r2SCAN gives an In atom (bonded to 5 O at 2.06 to 2.28 Å) in amorphous In-Ga-Zn oxide (In:Ga:Zn = 2:1:3) (defect-free, quenched sample 4) (remark: such values missed their lab check, which had only other elements; a learned potential made the glass) a ¹¹⁵In NMR quadrupolar coupling parameter C_Q of -136 MHz and an EFG asymmetry parameter η of 0.66.